Computed values

cubic Sc3In | LAK | N(E) within ~0.4 eV of EF: 1.354 states/eV per atom
MgIr2Sn2 (Pmmn) | HISS | N(E) within ~0.4 eV of EF: 0.304 states/eV per atom
MgLa2CoC (P4/mmm), neutral La vacancy, 30 atoms/cell | PBEsol | N(E) within ~0.4 eV of EF: 0.714 states/eV per atom
Au2CuIn2Sn (R3m) | PBEsol | N(E) within ~0.4 eV of EF: 0.361 states/eV per atom
V4Cr4Mo (Cm) | vdW-DF2 | N(E) within ~0.4 eV of EF: 0.892 states/eV per atom | ΔH_mix relative to V4Mo5 (C2/m) and V4Cr5 (C2/m): 17.62 meV atom⁻¹
MgIrP (Pnma), neutral P-on-Mg antisite defect, 24 atoms/cell | PBEsol | N(E) within ~0.4 eV of EF: 0.362 states/eV per atom
HfNb2TiO8 (Cmm2), Bi replacing Ti, 1/4 substitution | r²SCAN | N(E) within ~0.4 eV of EF: 0.300 states/eV per atom | DOS spin polarization near EF: 72.82 % | total magnetic moment per cell: 7 Bohr magnetons | largest atomic spin magnetic moment: 0.747 Bohr magnetons
TaWS3Te (P1) | rVV10 | N(E) within ~0.4 eV of EF: 0.474 states/eV per atom